Simulation summary

Experimentally, TaRu (P4/mmm) has a Young's modulus of 250 GPa (L1_0). r²SCAN predicts that TaRu in P4/mmm has an elastic shear modulus of 81 GPa and a Young's modulus of 220 GPa.